[MACE-MPA-0 (machine-learned potential)] Ag₈AuCu₃ [#12]: elastic Debye temperature = 208.0 K
[WC] AlCoMn₂ [#216], +3% biaxial strain in the (110) plane: net moment = 1.85 μB per atom [observed: unstrained AlCoMn2 (inverse Heusler, F-43m): saturation moment per atom 0.5 μB]
[MACE-MPA-0 (machine-learned potential)] La2NiPdMn2Ge4 [C222]: bulk modulus = 88 GPa
[r2SCAN] GaCuO2 [C2/m]: mean lattice thermal conductivity at 300 K = 38.65 W/(m K), mean lattice thermal conductivity at 300 K with a single isotope of each element = 39.44 W/(m K)
[PBEsol] Cs₃HTe [#221]: bulk modulus = 13 GPa
[HSE06] BaCdInPt₂ [#22] (remark: without LO-TO splitting): top optical phonon = 140 cm⁻¹
[PBEsol+D3] CdHg₂Te₄Zn [#115] (remark: doubtful: the gap is so narrow that the bands may be crossed or inverted): calculated smallest direct gap = 0.123 eV
[r2SCAN+D3(BJ)] AlNbO₄ [#119], started as Imm2: volume = 11.3 Å³ per atom
[PBEsol] RbLiPdF6 [P312] (remark: doubtful): mean electron mass = 6.14 electron masses
[PET-OMAD-S (machine-learned potential)] Al₂CaMgPd₂ [#164]: bulk modulus = 68 GPa
[PBEsol] CaS2 [Immm]: lowest optical phonon at the zone centre (negative if imaginary) = 124.9 cm⁻¹
[optB86b-vdW] HfMgPtZn [#216], -0.75% biaxial strain in the (001) plane: density of states within about 0.2 eV of the Fermi level = 0.458 states/eV per atom, mean Fermi velocity = 4.323 10⁵ m/s, energy relative to the unstrained cell = 0.558 meV/atom, mean in-plane stress, positive in tension = -0.713 GPa